Simulation summary

With r2SCAN shifted to the HSE06 gap, we obtain for ErOF (space group R-3m) a refractive index at 589 nm (E ⊥ c) of 1.79 and a n_c(589 nm) of 1.77. Calculations on monoclinic potassium sodium thorium selenide K2Na2ThSe4 (space group C2/m) with r2SCAN+rVV10 shifted to the HSE06 gap yield a refractive index for 589 nm light polarised at an angle of 25° to the a-axis of 2.09, an index of refraction along b at a wavelength of 589 nm of 2.22 and a refractive index (589 nm, 63° from c) of 2.25. With r2SCAN shifted to the HSE06 gap, we obtain for double perovskite NaLa2TaO6 a refractive index (589 nm, 15° from c) of 2.00, an index of refraction along b at a wavelength of 589 nm of 2.04 and a refractive index for 589 nm light polarised at an angle of 20° to the a-axis of 2.05. With r2SCAN+rVV10 shifted to the HSE06 gap, we obtain for monoclinic strontium tin iodide SrSnI4 (space group C2/m) a refractive index for 589 nm light polarised at an angle of 19° to the a-axis of 2.35, a refractive index (589 nm, 11° from c) of 2.40 and an index of refraction along b at a wavelength of 589 nm of 2.44. With r2SCAN+rVV10 shifted to the HSE06 gap, we obtain for monoclinic C11H12ClN (space group P21) an index of refraction along b at a wavelength of 589 nm of 1.75, an index of refraction for 589 nm light polarized perpendicular to the bc-plane of 1.84 and a n_c(589 nm) of 2.08. Calculations on monoclinic sodium cadmium protactinium sulfide Na3Cd2PaS6 (space group C2/m) with r2SCAN shifted to the HSE06 gap yield a refractive index at 589 nm normal to the ab plane of 2.32, an index of refraction along b at a wavelength of 589 nm of 2.47 and a refractive index for 589 nm light polarised parallel to the a-axis of 2.48. Calculations on tetragonal Ca2AsH (space group P4/nmm) with r2SCAN shifted to the HSE06 gap yield a refractive index at 589 nm (E ⊥ c) of 3.18 and a n_c(589 nm) of 3.06. Calculations on rhombohedral lead yttrium iodide PbY2I2 (space group R-3m) with r2SCAN+rVV10 shifted to the HSE06 gap yield a refractive index at 589 nm (E ⊥ c) of 1.64 and a n_c(589 nm) of 3.50. With r2SCAN+U shifted to the HSE06 gap, we obtain for monoclinic Ca2Fe(BO3)2 (space group C2/m) a refractive index (589 nm, 15° from c) of 1.79, an index of refraction along b at a wavelength of 589 nm of 1.82 and a refractive index for 589 nm light polarised at an angle of 12° to the a-axis of 1.86. With r2SCAN+U shifted to the HSE06 gap, we obtain for NaUTiO5 (space group C2/c) a refractive index for 589 nm light polarised at an angle of 17° to the a-axis of 1.91, an index of refraction along b at a wavelength of 589 nm of 1.94 and a refractive index (589 nm, 10° from c) of 1.96. With r2SCAN shifted to the HSE06 gap, we obtain for monoclinic Zn2(O2)(SeO4)2 (space group P21/c) a n (λ = 589 nm, E nearly ⊥ ab) of 1.65, a refractive index for 589 nm light polarised at an angle of 9° to the a-axis of 1.66 and an index of refraction along b at a wavelength of 589 nm of 1.72. With r2SCAN shifted to the HSE06 gap, we obtain for monoclinic Cs3Sr(AsO4)2 (space group C2/m) an index of refraction along b at a wavelength of 589 nm of 1.71, a refractive index (589 nm, 26° from c) of 1.73 and a refractive index for 589 nm light polarised at an angle of 35° to the a-axis of 3.51. Calculations on orthorhombic cobalt(II) sulfate (space group Cmcm) with r2SCAN+U shifted to the HSE06 gap yield a refractive index for 589 nm light polarised parallel to the a-axis of 1.72, an index of refraction along b at a wavelength of 589 nm of 1.75 and a n_c(589 nm) of 1.74. With r2SCAN shifted to the HSE06 gap, we obtain for hexagonal RbGe3NbO9 (space group P-6c2) a refractive index at 589 nm (E ⊥ c) of 1.76 and a n_c(589 nm) of 1.80. Calculations on triclinic cobalt pyroborate (space group P-1) with r2SCAN+U shifted to the HSE06 gap yield a refractive index for 589 nm light polarised at an angle of 33° to the a-axis of 1.75, a principal refractive index at 589 nm (39° from b) of 1.81 and a refractive index (589 nm, 46° from c) of 1.84. Measurements on (CaSO4)2(H2O) (hexagonal-R, soluble-anhydrite type) find a refractive index of 1.586 (at 589 nm, along c, artificial). Measurements on (CaSO4)2H2O (bassanite, C2) find a refractive index of 1.55 (at 589 nm, in the basal plane). Calculations on Ca2(SO4)2·H2O (space group P31) with r2SCAN shifted to the HSE06 gap yield a refractive index at 589 nm (E ⊥ c) of 1.59 and a n_c(589 nm) of 1.60. Calculations on C15H14N4O (space group P21) with r2SCAN+rVV10 shifted to the HSE06 gap yield an index of refraction along b at a wavelength of 589 nm of 1.69, a refractive index for 589 nm light polarised at an angle of 16° to the a-axis of 1.84 and a refractive index (589 nm, 36° from c) of 2.19. Calculations on rhombohedral Sr3AgSbO6 (space group R-3c) with r2SCAN shifted to the HSE06 gap yield a refractive index at 589 nm (E ⊥ c) of 1.92 and a n_c(589 nm) of 1.96. With r2SCAN shifted to the HSE06 gap, we obtain for triclinic rubidium aluminum vanadium oxide Rb2Al2V2O9 (space group P-1) a refractive index (589 nm, 45° from c) of 1.71, a refractive index for 589 nm light polarised at an angle of 27° to the a-axis of 1.73 and a refractive index (589 nm, 47° from c) of 1.80. Calculations on monoclinic BaAs2P (space group C2/m) with r2SCAN+rVV10 shifted to the HSE06 gap yield a refractive index at 589 nm nearly normal to the bc plane of 3.39, a refractive index (589 nm, 9° from c) of 3.77 and an index of refraction along b at a wavelength of 589 nm of 3.82. With r2SCAN+rVV10 shifted to the HSE06 gap, we obtain for monoclinic thallium tetrachlorozincate (space group P21/m) an index of refraction along b at a wavelength of 589 nm of 1.98, a refractive index at 589 nm nearly normal to the bc plane of 2.01 and a refractive index (589 nm, 6° from c) of 2.05. With r2SCAN+U shifted to the HSE06 gap, we obtain for rhombohedral TlFe(CO3)2 (space group R-3) a refractive index at 589 nm (E ⊥ c) of 2.05 and a n_c(589 nm) of 1.83. With r2SCAN shifted to the HSE06 gap, we obtain for monoclinic AgAsO2 (space group C2) an index of refraction along b at a wavelength of 589 nm of 1.99, a n_c(589 nm) of 2.08 and an index of refraction for 589 nm light polarized perpendicular to the bc-plane of 2.12. Calculations on triclinic C14H15N3O4 (space group P-1) with r2SCAN+rVV10 shifted to the HSE06 gap yield a refractive index (589 nm, 13° from c) of 1.54, a refractive index at 589 nm nearly normal to the bc plane of 1.91 and a principal refractive index at 589 nm (23° from b) of 2.63.